## ScZnSr2O5 [Cmc21]
r2SCAN meta-GGA results
logarithmic volume derivative of the magnetic moment: 0.23
B: 110 GPa

## Mg5SeS4 [I4/mmm]
r2SCAN meta-GGA results
electron effective mass for density of states calculations: 0.72 mₑ
effective density of states in the conduction band at 300 K: 1.5e+19 cm^-3
E_CB2 − E_CB1: 0.19 eV
hole mass: 1.0 mₑ
density of states effective mass of holes: 3.1 mₑ
effective density of states in the valence band at 300 K: 1.4e+20 cm^-3